Relaxed structures from a DFT study of these cases:
- an O vacancy with added H near the interface of Al2O3 on Al0.25Ga0.75N(0001)
- an O vacancy near the interface of Al2O3 on Al0.25Ga0.75N(0001)

They can include metastable forms and reference structures, such as a clean host or a free molecule. Learned potentials proposed many of the starting structures, and made any amorphous part.

A periodic cell (Al71Ga56H5N75O78, charge +3), relaxed in HSE06:
285
Lattice="11.4785 0 0 -0.4415 11.47 0 -0.3357 -0.4538 23.5157" pbc="T T T"
N 3.475 0.883 0.024
N 5.56 3.177 0.051
N 2.513 4.007 0.132
N 10.931 4.793 0.136
N 7.818 5.492 0.078
N 0.79 10.084 0.074
N 0.343 1.679 0.212
N 8.707 2.397 0.172
N 4.691 6.292 0.215
N 6.898 8.59 0.197
N 6.519 0.157 0.331
N 1.715 7.08 0.299
N 3.924 9.322 0.26
N 9.1 10.92 0.345
N 10.016 7.843 0.352
Al 5.159 1.452 0.734
Ga 2.168 2.18 0.727
Ga 7.332 3.715 0.701
Ga 10.463 2.999 0.764
Ga 4.305 4.463 0.778
Ga 1.204 5.254 0.82
Ga 9.548 5.996 0.824
Ga 6.519 6.761 0.793
Ga 2.55 10.622 0.771
Ga 10.944 11.336 0.818
Al 8.266 0.713 0.895
Al 3.466 7.569 0.864
Ga 0.336 8.348 0.866
Ga 8.643 9.094 0.917
Al 5.644 9.831 0.87
N 5.16 1.381 2.681
N 2.144 2.158 2.704
N 10.506 2.958 2.719
N 7.387 3.718 2.705
N 4.306 4.482 2.74
N 2.541 10.656 2.732
N 8.229 0.669 2.775
N 1.226 5.292 2.772
N 9.596 6.002 2.785
N 6.51 6.788 2.757
N 3.39 7.55 2.753
N 0.378 8.296 2.81
N 8.708 9.079 2.838
N 5.647 9.877 2.761
N 10.938 11.357 2.761
Al 6.491 0.169 3.341
Al 3.432 0.919 3.336
Ga 8.726 2.461 3.348
Ga 5.626 3.177 3.314
Ga 2.537 3.961 3.337
Ga 0.359 1.683 3.35
Ga 10.939 4.734 3.381
Ga 7.818 5.492 3.368
Ga 4.742 6.272 3.361
Al 1.671 7.033 3.374
Ga 10.056 7.796 3.388
Ga 6.938 8.567 3.414
Ga 3.857 9.357 3.353
Ga 0.8 10.105 3.398
Ga 9.154 10.879 3.396
N 6.519 0.153 5.251
N 3.401 0.878 5.261
N 0.314 1.697 5.315
N 8.782 2.45 5.316
N 5.641 3.186 5.28
N 2.541 3.953 5.294
N 7.81 5.526 5.348
N 4.793 6.295 5.34
N 1.666 7.019 5.277
N 3.841 9.373 5.316
N 10.93 4.687 5.356
N 10.033 7.82 5.36
N 6.984 8.542 5.384
N 0.826 10.109 5.35
N 9.171 10.817 5.36
Ga 8.283 0.656 5.914
Ga 5.171 1.401 5.89
Ga 2.096 2.172 5.934
Al 10.506 2.928 5.925
Ga 7.411 3.696 5.886
Ga 4.314 4.471 5.867
Ga 1.236 5.236 5.929
Ga 9.616 6.004 5.911
Al 6.528 6.791 5.915
Ga 3.421 7.572 5.904
Ga 0.358 8.312 5.92
Al 8.73 9.07 5.927
Ga 5.63 9.85 5.915
Al 2.549 10.615 5.922
Ga 11.391 -0.103 5.953
N 10.509 2.867 7.844
N 4.274 4.446 7.821
N 2.572 10.584 7.833
N -0.051 -0.086 7.926
N 8.287 0.674 7.887
N 5.165 1.407 7.853
N 2.064 2.205 7.925
N 7.441 3.653 7.857
N 1.285 5.209 7.919
N 9.648 5.98 7.899
N 6.539 6.785 7.856
N 3.432 7.609 7.876
N 0.372 8.292 7.882
N 8.746 9.078 7.857
N 5.601 9.847 7.893
Ga 4.713 6.248 8.335
Al 8.762 2.411 8.433
Ga 5.629 3.19 8.412
Ga 10.978 4.654 8.437
Ga 7.857 5.45 8.364
Ga 10.091 7.8 8.446
Ga 6.967 8.618 8.433
Ga 6.508 0.171 8.505
Ga 3.397 0.899 8.497
Al 0.344 1.656 8.521
Al 2.579 3.938 8.479
Ga 1.687 7.028 8.513
Al 3.862 9.366 8.468
Ga 0.82 10.068 8.533
Ga 9.203 10.878 8.493
N 8.791 2.436 10.324
N 4.751 6.218 10.278
N 5.624 3.223 10.361
N 2.668 3.956 10.407
N 10.953 4.635 10.444
N 7.841 5.476 10.404
N 10.111 7.75 10.431
N 3.873 9.409 10.377
N 6.474 0.169 10.477
N 3.369 0.869 10.474
N 0.311 1.652 10.475
N 1.737 7.009 10.517
N 6.939 8.625 10.541
N 0.852 10.004 10.512
N 9.216 10.851 10.455
Ga 6.496 6.791 10.601
Ga 9.641 5.961 10.743
Ga 7.413 3.631 10.891
Ga 3.541 7.597 10.929
Ga 5.119 1.473 11.015
Al 10.467 2.88 11.027
Al 4.406 4.502 10.958
Ga 1.293 5.189 10.976
Ga 8.803 9.078 10.996
Ga -0.04 -0.19 11.149
Ga 8.289 0.66 11.055
Ga 2.085 2.202 11.057
Al 5.567 9.913 11.065
Al 2.549 10.588 11.104
Ga 0.394 8.22 11.205
H 8.304 0.762 12.595
O 4.304 7.514 12.645
O 4.875 4.766 12.705
O 4.731 2.009 12.845
O 10.373 2.928 12.846
O 7.369 3.462 12.767
O 1.177 5.029 12.8
O 9.235 8.945 12.807
O 5.305 10.003 12.817
O 2.569 10.777 12.892
O 1.845 2.419 12.967
H 7.766 5.487 13.022
O -0.202 10.806 12.976
O 0.26 7.858 13.129
O 8.456 6.136 13.218
Al 5.692 3.346 13.63
Al 0.449 3.592 13.639
Al 4.188 6.079 13.696
Al 8.763 2.817 13.761
Al 8.441 7.814 13.792
Al 5.211 8.509 13.862
Al 10.769 9.311 13.919
Al 4.071 10.89 13.908
Al 3.293 2.22 13.966
Al 0.815 6.345 14.034
Al 1.614 -0.232 14.168
O 10.899 5.17 14.413
O 2.649 6.293 14.479
O 8.694 1.253 14.63
O 7.033 8.587 14.582
O 4.137 3.57 14.814
O 5.299 6.873 14.796
O 5.567 0.43 14.886
O 3.157 0.682 14.918
Al 9.237 5.619 15.02
O 9.622 7.492 15.048
O 4.168 9.414 14.965
O 0.474 0.83 15.085
O 6.64 2.886 15.089
O 8.896 3.894 15.109
O 0.758 9.713 15.104
O 9.509 10.194 15.093
Al 10.205 0.472 15.264
O 0.893 3.378 15.357
Al 7.066 1.1 15.475
O 7.515 5.816 15.801
Al 8.018 9.624 15.836
O 0.764 6.314 16.037
Al 6.541 7.255 16.071
Al -0.081 4.737 16.212
Al 2.466 6.442 16.238
Al 7.393 4.059 16.284
Al 4.572 0.811 16.416
O 7.261 11.034 16.432
Al 0.581 1.978 16.572
Al 4.271 3.884 16.576
O 2.501 8.142 16.73
Al 3.996 9.108 16.684
O 10.328 1.359 16.756
O 9.878 5.681 16.829
Al 0.968 9.14 16.752
O 7.967 8.219 16.898
Al 9.632 7.467 16.968
O 6.197 1.389 17.086
O 3.79 2.282 17.128
O 3.167 5.162 17.202
O 5.287 7.95 17.202
O 5.842 4.371 17.268
O 10.796 8.771 17.299
O 3.963 10.742 17.36
O -0.131 3.495 17.525
O 8.488 3.721 17.698
Al 7.173 0.31 17.984
O 1.519 1.355 18.005
Al 9.619 2.412 17.956
O 1.524 9.83 18.336
O 8.516 1.128 18.648
Al 9.047 5.234 18.602
Al 3.256 2.255 18.837
O 9.655 7.09 18.831
Al 5.041 7.591 18.957
Al 10.288 9.292 18.969
Al 1.525 -0.055 19.11
Al 5.833 4.539 19.103
O 5.907 10.724 19.123
O 2.102 3.632 19.192
Al 2.863 5.269 19.237
O 1.572 6.58 19.199
O 3.71 8.758 19.187
O 8.673 10.03 19.189
O -0.64 10.981 19.169
Al 0.28 3.415 19.34
O 4.584 5.927 19.25
Al 4.088 10.606 19.281
O 3.375 0.543 19.497
O 10.572 2.108 19.458
O 10.62 4.866 19.493
Al 1.897 8.387 19.486
Al 9.854 0.444 19.593
O 4.759 3.171 19.554
O 7.483 5.12 19.584
Al -0.264 6.601 19.729
Al 7.112 9.608 19.745
O 6.475 8.025 19.792
O 0.069 8.439 19.937
O 1.564 -0.358 21.021
O 6.694 2.011 21.232
O 0.532 3.568 21.213
O 2.982 5.098 21.161
O 3.948 10.519 21.195
O 9.28 0.541 21.3
O 2.022 8.563 21.304
O 3.364 2.22 21.443
Al 5.197 2.846 21.448
O 5.742 4.691 21.404
O 8.91 3.774 21.483
Al 7.554 5.045 21.534
O 10.767 6.3 21.47
O 7.234 9.668 21.505
Al 3.148 0.385 21.571
O 7.985 6.844 21.612
O 4.791 7.562 21.572
O 10.006 9.202 21.635
Al 0.455 9.516 21.649
Al 10.565 4.468 21.746
Al 8.304 2.048 21.797
Al 2.216 3.586 21.768
Al 6.597 7.993 21.77
Al 4.424 5.822 21.87
Al 3.629 8.912 21.917
Al 9.585 7.471 22.048
Al 8.735 10.404 22.045
H -0.003 1.201 22.709
H 6.217 -0.318 22.823
H 1.354 6.648 22.796

A periodic cell (Al71Ga56H5N75O78, charge +3), relaxed in HSE06:
285
Lattice="11.4785 0 0 -0.4415 11.47 0 -0.3357 -0.4538 23.5157" pbc="T T T"
N 3.476 0.887 0.022
N 5.562 3.18 0.047
N 2.516 4.007 0.13
N 10.935 4.794 0.135
N 7.822 5.493 0.076
N 0.794 10.087 0.072
N 0.344 1.68 0.216
N 8.709 2.396 0.17
N 4.694 6.293 0.217
N 6.9 8.591 0.199
N 6.52 0.157 0.336
N 1.717 7.081 0.3
N 3.925 9.323 0.264
N 9.103 10.922 0.349
N 10.021 7.845 0.352
Al 5.161 1.455 0.737
Ga 2.168 2.182 0.732
Ga 7.334 3.716 0.702
Ga 10.464 3 0.768
Ga 4.307 4.463 0.782
Ga 1.206 5.255 0.825
Ga 9.551 5.997 0.826
Ga 6.522 6.761 0.797
Ga 2.551 10.624 0.775
Ga 10.947 11.337 0.826
Al 8.267 0.715 0.901
Al 3.467 7.569 0.87
Ga 0.339 8.35 0.87
Ga 8.645 9.094 0.92
Al 5.645 9.83 0.877
N 5.156 1.38 2.684
N 2.138 2.159 2.709
N 10.501 2.957 2.721
N 7.383 3.715 2.704
N 4.3 4.48 2.743
N 2.537 10.655 2.736
N 8.226 0.668 2.781
N 1.222 5.291 2.775
N 9.593 6 2.784
N 6.506 6.785 2.759
N 3.384 7.548 2.759
N 0.376 8.294 2.812
N 8.705 9.076 2.839
N 5.643 9.873 2.767
N 10.935 11.356 2.769
Al 6.486 0.166 3.347
Al 3.425 0.919 3.34
Ga 5.623 3.178 3.321
Ga 2.531 3.963 3.348
Ga 0.351 1.685 3.361
Ga 8.723 2.462 3.357
Ga 10.934 4.732 3.389
Ga 7.815 5.488 3.372
Ga 4.738 6.27 3.367
Al 1.664 7.03 3.386
Ga 10.052 7.792 3.393
Ga 6.936 8.563 3.422
Ga 3.852 9.354 3.36
Ga 0.795 10.101 3.407
Ga 9.149 10.874 3.404
N 6.508 0.147 5.259
N 3.388 0.874 5.264
N 0.299 1.699 5.328
N 8.774 2.45 5.324
N 5.633 3.186 5.287
N 2.526 3.955 5.306
N 7.801 5.518 5.343
N 4.784 6.291 5.344
N 1.652 7.012 5.292
N 3.832 9.366 5.325
N 10.918 4.683 5.357
N 10.024 7.813 5.358
N 6.978 8.533 5.393
N 0.815 10.1 5.36
N 9.162 10.809 5.367
Ga 8.277 0.655 5.915
Ga 5.158 1.401 5.888
Ga 2.083 2.171 5.94
Ga 7.404 3.695 5.905
Ga 4.301 4.469 5.877
Ga 9.604 5.998 5.922
Al 6.521 6.776 5.923
Ga 3.409 7.562 5.912
Ga 0.338 8.302 5.942
Al 8.728 9.057 5.94
Ga 5.623 9.84 5.919
Al 2.536 10.61 5.926
Ga 11.382 -0.105 5.957
Al 10.493 2.936 5.952
Ga 1.211 5.23 5.956
N 5.145 1.406 7.849
N 4.253 4.445 7.83
N 2.556 10.576 7.839
N -0.063 -0.084 7.927
N 8.277 0.668 7.887
N 2.048 2.202 7.929
N 10.488 2.882 7.879
N 7.429 3.645 7.875
N 9.625 5.973 7.882
N 6.528 6.764 7.857
N 3.416 7.598 7.886
N 0.344 8.279 7.906
N 8.745 9.057 7.87
N 5.59 9.831 7.91
N 1.245 5.202 7.951
Ga 4.709 6.242 8.348
Ga 5.615 3.19 8.416
Ga 7.864 5.444 8.418
Ga 6.966 8.584 8.422
Ga 6.493 0.175 8.475
Ga 3.378 0.896 8.495
Al 0.324 1.661 8.526
Al 8.746 2.401 8.458
Al 2.553 3.938 8.488
Ga 10.918 4.685 8.528
Ga 1.668 7.019 8.527
Ga 10.068 7.748 8.51
Al 3.84 9.353 8.458
Ga 0.797 10.058 8.534
Ga 9.193 10.865 8.482
N 4.733 6.214 10.295
N 6.441 0.161 10.447
N 8.765 2.396 10.364
N 5.597 3.212 10.364
N 2.64 3.954 10.413
N 7.816 5.451 10.41
N 3.856 9.397 10.388
N 9.209 10.849 10.438
N 3.346 0.861 10.475
N 0.294 1.654 10.476
N 10.875 4.674 10.532
N 1.726 7.006 10.535
N 10.077 7.704 10.479
N 6.937 8.598 10.533
N 0.836 9.997 10.513
Ga 6.489 6.752 10.655
Ga 7.389 3.627 10.912
Ga 3.527 7.581 10.934
Al 5.576 9.88 10.902
Ga 8.264 0.622 11.048
Ga 5.092 1.472 11.008
Al 10.45 2.887 11.036
Al 4.381 4.492 10.96
Ga 1.245 5.184 10.983
Ga 8.815 9.075 10.983
Ga -0.052 -0.188 11.139
Ga 2.064 2.201 11.053
Al 2.527 10.583 11.095
Ga 9.519 5.975 11.172
Ga 0.36 8.207 11.199
H 8.135 0.435 12.598
O 4.391 7.567 12.643
O 7.337 3.273 12.748
O 4.874 4.758 12.705
O 1.226 5.019 12.811
O 9.23 9.045 12.805
O 5.464 10.072 12.793
O 4.709 1.985 12.857
O 10.38 2.903 12.856
O 2.591 10.742 12.887
O 1.834 2.399 12.971
O 8.732 6.183 13.004
H 6.236 10.617 13.032
O -0.196 10.821 12.971
O 0.265 7.863 13.129
Al 5.706 3.324 13.625
Al 0.455 3.595 13.64
Al 8.767 2.815 13.743
Al 4.214 6.091 13.681
Al 8.516 7.774 13.686
Al 5.269 8.47 13.915
Al 10.768 9.312 13.921
Al 3.28 2.249 13.969
Al 0.84 6.35 14.02
Al 3.947 10.972 14.018
Al 1.584 -0.219 14.155
O 10.94 5.159 14.392
O 2.673 6.332 14.451
O 7.068 8.569 14.509
O 8.701 1.243 14.597
O 4.145 3.572 14.816
Al 9.249 5.623 14.836
O 5.279 6.875 14.837
O 5.598 0.428 14.884
O 3.164 0.674 14.903
O 4.217 9.442 14.937
O 9.653 7.535 15.017
O 0.483 0.845 15.088
O 6.643 2.891 15.112
O 8.923 3.897 15.071
O 0.78 9.727 15.092
O 9.543 10.212 15.102
Al 10.214 0.486 15.256
O 0.913 3.383 15.357
Al 7.099 1.117 15.481
O 7.541 5.823 15.659
Al 8.057 9.594 15.798
O 0.783 6.318 16.018
Al 6.575 7.23 16.063
Al 7.438 4.093 16.24
Al -0.094 4.75 16.197
Al 2.486 6.449 16.215
O 7.28 11.003 16.4
Al 4.636 0.835 16.464
Al 0.585 1.996 16.571
Al 4.306 3.906 16.57
O 10.327 1.383 16.739
O 2.529 8.155 16.696
Al 0.988 9.145 16.737
Al 4.027 9.11 16.678
O 9.872 5.682 16.787
Al 9.664 7.454 16.915
O 7.982 8.193 16.864
O 6.251 1.375 17.1
O 3.833 2.296 17.131
O 5.88 4.423 17.245
O 3.191 5.176 17.185
O 5.322 7.962 17.194
O 10.817 8.768 17.276
O 3.991 10.747 17.345
O -0.125 3.508 17.517
O 8.499 3.734 17.676
Al 7.226 0.267 17.971
O 1.536 1.362 17.991
Al 9.628 2.426 17.952
O 1.543 9.833 18.321
O 8.541 1.123 18.637
Al 9.068 5.249 18.577
Al 3.275 2.268 18.839
O 9.677 7.1 18.802
Al 5.057 7.597 18.948
Al 10.295 9.283 18.942
Al 1.538 -0.052 19.095
Al 5.857 4.554 19.089
O 5.927 10.711 19.115
O -0.629 10.977 19.148
O 2.115 3.644 19.176
Al 2.878 5.278 19.231
O 4.598 5.934 19.24
O 1.588 6.59 19.191
O 3.725 8.764 19.17
O 8.68 10.024 19.165
Al 0.292 3.43 19.331
Al 4.108 10.607 19.284
O 10.59 2.115 19.45
O 3.395 0.547 19.48
O 4.78 3.186 19.54
O 10.633 4.877 19.478
Al 1.908 8.395 19.482
Al 9.877 0.45 19.589
O 7.506 5.129 19.573
Al -0.254 6.609 19.719
Al 7.131 9.598 19.747
O 6.487 8.019 19.795
O 0.079 8.447 19.927
O 1.574 -0.351 21.008
O 6.704 2.016 21.227
O 0.544 3.582 21.204
O 2.996 5.101 21.155
O 3.957 10.522 21.192
O 9.293 0.542 21.294
O 2.031 8.573 21.298
O 3.373 2.226 21.426
Al 5.21 2.856 21.443
O 5.755 4.7 21.399
O 8.922 3.776 21.479
Al 7.567 5.05 21.53
O 10.774 6.305 21.462
O 7.248 9.667 21.505
Al 3.155 0.39 21.57
O 7.995 6.848 21.612
O 4.796 7.568 21.573
O 10.015 9.207 21.634
Al 0.461 9.523 21.643
Al 10.574 4.473 21.748
Al 8.313 2.05 21.797
Al 2.225 3.593 21.768
Al 6.605 7.994 21.776
Al 4.434 5.826 21.873
Al 3.635 8.916 21.922
Al 9.595 7.475 22.049
Al 8.746 10.408 22.049
H -0.002 1.2 22.713
H 6.22 -0.318 22.828
H 1.355 6.648 22.797

A periodic cell (Al71Ga56H5N75O78, charge +2, net moment 1 μB), relaxed in HSE06:
285
Lattice="11.4785 0 0 -0.4415 11.47 0 -0.3357 -0.4538 23.5157" pbc="T T T"
N 3.484 0.884 0.022
N 5.568 3.179 0.046
N 2.52 4.002 0.131
N 10.942 4.795 0.135
N 7.831 5.494 0.075
N 0.796 10.088 0.07
N 0.35 1.682 0.21
N 8.715 2.399 0.165
N 4.702 6.292 0.21
N 6.909 8.592 0.193
N 6.528 0.162 0.326
N 1.725 7.081 0.292
N 10.029 7.844 0.335
N 3.936 9.327 0.26
N 9.108 10.92 0.338
Al 5.167 1.456 0.733
Ga 2.176 2.179 0.729
Ga 7.34 3.718 0.696
Ga 10.469 3.002 0.762
Ga 4.313 4.465 0.773
Ga 1.215 5.255 0.818
Ga 9.559 6.001 0.819
Ga 6.529 6.764 0.787
Ga 2.558 10.623 0.768
Ga 10.95 11.338 0.814
Al 8.274 0.717 0.889
Al 3.477 7.572 0.856
Ga 0.345 8.351 0.86
Ga 8.655 9.093 0.907
Al 5.655 9.835 0.868
N 5.166 1.391 2.679
N 2.149 2.166 2.705
N 10.509 2.967 2.716
N 7.391 3.725 2.697
N 4.311 4.489 2.733
N 6.516 6.797 2.745
N 3.394 7.559 2.743
N 2.547 10.665 2.728
N 8.234 0.679 2.769
N 1.234 5.3 2.77
N 9.603 6.012 2.776
N 0.385 8.305 2.804
N 8.716 9.088 2.825
N 5.652 9.888 2.755
N 10.942 11.367 2.757
Al 6.495 0.179 3.341
Al 3.438 0.928 3.336
Ga 0.362 1.693 3.35
Ga 8.727 2.471 3.35
Ga 5.631 3.189 3.319
Ga 2.546 3.971 3.341
Ga 10.943 4.744 3.379
Ga 7.823 5.501 3.36
Ga 4.746 6.281 3.354
Al 1.678 7.043 3.373
Ga 10.06 7.806 3.385
Ga 6.944 8.577 3.406
Ga 3.863 9.364 3.351
Ga 0.804 10.115 3.395
Ga 9.157 10.887 3.393
N 6.519 0.17 5.249
N 3.406 0.893 5.259
N 0.316 1.714 5.312
N 8.78 2.469 5.315
N 5.643 3.207 5.284
N 2.549 3.969 5.298
N 10.928 4.703 5.35
N 7.81 5.54 5.325
N 4.795 6.31 5.319
N 1.671 7.034 5.275
N 3.842 9.383 5.309
N 0.827 10.126 5.345
N 10.032 7.836 5.35
N 6.985 8.559 5.363
N 9.171 10.834 5.353
Ga 8.282 0.674 5.917
Ga 5.176 1.422 5.895
Ga 2.099 2.187 5.934
Al 10.505 2.945 5.924
Ga 7.413 3.723 5.901
Ga 4.322 4.501 5.883
Ga 1.234 5.25 5.926
Ga 9.605 6.02 5.911
Al 6.528 6.807 5.903
Ga 3.433 7.579 5.911
Ga 0.356 8.326 5.915
Al 8.725 9.086 5.927
Ga 5.634 9.863 5.917
Al 2.553 10.629 5.919
Ga 11.389 -0.086 5.952
N 10.505 2.887 7.841
N 4.283 4.49 7.836
N 6.537 6.811 7.805
N 8.738 9.1 7.843
N 2.574 10.604 7.827
N -0.056 -0.06 7.921
N 8.284 0.701 7.888
N 5.167 1.434 7.857
N 2.065 2.223 7.921
N 7.44 3.691 7.867
N 1.275 5.223 7.911
N 9.628 6.004 7.883
N 3.443 7.619 7.877
N 0.367 8.314 7.872
N 5.596 9.865 7.882
Al 8.756 2.442 8.437
Ga 5.631 3.222 8.424
Ga 10.951 4.685 8.426
Ga 7.824 5.511 8.416
Ga 4.765 6.292 8.405
Ga 10.076 7.818 8.434
Ga 6.505 0.184 8.503
Ga 3.401 0.918 8.498
Al 0.341 1.68 8.524
Al 2.586 3.962 8.465
Ga 1.69 7.047 8.488
Ga 6.954 8.607 8.462
Al 3.863 9.379 8.465
Ga 0.818 10.093 8.517
Ga 9.195 10.893 8.49
N 8.788 2.467 10.329
N 4.791 6.274 10.337
N 5.619 3.26 10.375
N 2.67 3.974 10.388
N 10.927 4.664 10.422
N 7.823 5.526 10.41
N 10.091 7.781 10.41
N 3.861 9.418 10.371
N 6.465 0.197 10.479
N 3.373 0.889 10.477
N 0.312 1.679 10.484
N 1.711 7.023 10.48
N 6.934 8.689 10.46
N 0.851 10.038 10.491
N 9.214 10.884 10.454
Ga 9.615 5.994 10.782
Ga 7.414 3.686 10.882
Ga 1.271 5.195 10.888
Ga 3.515 7.601 10.936
Ga 8.283 0.69 11.047
Ga 5.124 1.506 11.017
Al 10.466 2.916 11.03
Al 4.399 4.553 10.966
Ga 6.51 6.862 11.03
Ga 8.766 9.106 10.979
Al 5.573 9.921 11.031
Ga 2.093 2.225 11.052
Ga 0.371 8.255 11.132
Al 2.55 10.601 11.095
Ga -0.048 -0.174 11.151
H 8.29 0.814 12.588
O 4.759 4.766 12.739
O 1.14 4.991 12.719
O 3.964 7.493 12.745
O 7.379 3.522 12.767
O 9.161 8.922 12.793
O 5.281 9.923 12.784
O 4.759 2.023 12.851
O 10.397 2.978 12.86
H 7.998 5.395 12.95
O 2.562 10.778 12.888
O 1.882 2.428 12.982
O 0.232 7.867 13.047
O -0.228 10.768 12.97
O 8.711 6.024 13.155
Al 5.696 3.388 13.629
Al 0.505 3.552 13.654
Al 8.332 7.721 13.689
Al 8.764 2.83 13.765
Al 4.002 6.032 13.766
Al 0.81 6.356 13.805
Al 5.143 8.411 13.81
Al 10.681 9.267 13.913
Al 4.083 10.836 13.888
Al 3.333 2.186 13.976
Al 1.154 11.184 14.166
O 8.706 1.256 14.622
O 11.045 5.332 14.565
O 2.431 6.2 14.616
O 6.973 8.509 14.596
O 5.569 0.411 14.846
O 4.156 3.552 14.841
O 5.164 6.824 14.812
O 3.155 0.658 14.933
O 4.166 9.383 14.944
Al 9.287 5.651 14.999
O 9.575 7.539 15
O 0.465 0.805 15.067
O 6.697 2.885 15.059
O 8.999 3.907 15.099
O 0.727 9.662 15.096
O 9.475 10.181 15.068
Al 10.192 0.441 15.259
Al 7.07 1.077 15.443
O 0.86 3.36 15.386
O 7.476 5.793 15.623
Al 7.999 9.554 15.801
Al 6.501 7.216 16.015
Al 7.446 4.068 16.244
Al -0.091 4.728 16.314
Al 4.566 0.775 16.392
Al 2.35 6.374 16.399
O 7.258 10.988 16.395
Al 0.561 1.937 16.568
Al 4.318 3.861 16.6
O 2.485 8.12 16.717
Al 3.987 9.068 16.653
O 10.323 1.287 16.77
O 9.743 5.685 16.83
O 0.712 6.193 16.756
Al 0.952 9.115 16.761
O 7.943 8.166 16.896
O 6.201 1.356 17.048
Al 9.625 7.472 16.973
O 3.813 2.256 17.131
O 5.282 7.923 17.192
O 5.897 4.372 17.257
O 3.242 5.129 17.259
O 10.762 8.805 17.289
O 3.965 10.707 17.339
O -0.192 3.418 17.543
O 8.487 3.69 17.69
Al 7.182 0.275 17.943
O 1.517 1.327 17.994
Al 9.623 2.381 17.953
O 1.534 9.81 18.338
O 8.509 1.096 18.636
Al 9.057 5.224 18.588
Al 3.256 2.237 18.826
O 9.691 7.111 18.844
Al 5.055 7.58 18.944
Al 10.281 9.25 18.986
Al 1.523 -0.078 19.107
Al 5.862 4.534 19.092
O 5.908 10.713 19.103
O 2.095 3.603 19.198
O 3.727 8.746 19.198
O 8.673 10.017 19.197
O -0.638 10.947 19.193
Al 0.271 3.384 19.346
Al 2.903 5.231 19.256
O 4.624 5.918 19.283
O 1.655 6.568 19.318
Al 4.093 10.591 19.258
O 3.383 0.529 19.485
O 10.558 2.077 19.48
O 4.762 3.181 19.541
O 10.637 4.856 19.472
Al 1.925 8.373 19.508
Al 9.846 0.411 19.586
O 7.508 5.115 19.581
Al -0.211 6.58 19.701
Al 7.108 9.606 19.743
O 6.481 8.02 19.794
O 0.099 8.425 19.939
O 1.576 -0.354 21.022
O 6.702 2.012 21.225
O 0.535 3.552 21.218
O 3.022 5.051 21.173
O 3.968 10.52 21.19
O 9.274 0.528 21.297
O 2.039 8.583 21.324
O 3.381 2.205 21.438
Al 5.207 2.849 21.442
O 5.769 4.682 21.409
O 8.925 3.77 21.482
Al 7.572 5.042 21.531
O 10.785 6.286 21.454
O 7.232 9.666 21.504
Al 3.164 0.376 21.563
O 7.997 6.841 21.607
O 4.803 7.56 21.583
O 10.014 9.197 21.621
Al 0.467 9.517 21.641
Al 10.578 4.466 21.747
Al 8.315 2.042 21.788
Al 2.225 3.564 21.768
Al 6.607 7.989 21.766
Al 4.447 5.814 21.863
Al 3.65 8.917 21.918
Al 9.606 7.461 22.027
Al 8.739 10.395 22.038
H 0.006 1.206 22.707
H 6.223 -0.312 22.818
H 1.361 6.648 22.789
